Computed values

| crystal | space group | theory | average DOS within approximately ±0.2 eV of the Fermi level [states/eV per atom] |
|---|---|---|---|
| Cu3 Te2 | P4mm | LDA | 0.408 |